| Compound | System | Theory | Remark | Hf 4f7/2 core-level binding energy (CLBE, from the surface's pre-adsorption vacuum level, aligned to one measured peak) [eV] |
|---|---|---|---|---|
| hydroxylated (-111) face of monoclinic-phase HfO2 bearing 2.3 terminal and 2.3 bridging OH groups per square nanometer | Hf atom (in C4H12HfN2; bonded to 2 N, and to 4 O of the surface) of the adsorbed product of the step O-H* + O-Hf(NMe2)3* → (O)2Hf(NMe2)2* + HNMe2 (earlier: Hf(NMe2)4 binds at O-H and loses NMe2 as HNMe2), at a coverage of 0.76/nm² | HSE06 ΔSCF on r2SCAN+rVV10 geometries | its lab check passed, but had no case like this; its calibration, in a metal, may not carry over; the product may have lower forms; less sure for a transition metal in a compound | 20.31 |
| α-cristobalite SiO2 (101) with silanol number α_OH = 4.9 nm⁻² (single silanols) | Hf atom (in C7H12HfN; bonded to H, N and 5 C, and to O of the surface) of the adsorbed product of the step O-Hf(C5H5)(NMe2)2* + H2 → O-HfH(C5H5)(NMe2)* + HNMe2 (earlier: HfCp(NMe2)3 binds at O-H and loses NMe2 as HNMe2), at a coverage of 0.61/nm² | r2SCAN ΔSCF on r2SCAN+rVV10 geometries | its lab check passed, but had no case like this; its calibration, in a metal, may not carry over; the product may have lower forms; less sure for a transition metal in a compound | 21.55 |